Simulation summary

Mg3Ge3Se4S2 (space group P-3m1) by HSE06+D3 -> enthalpy of formation -0.88 eV/atom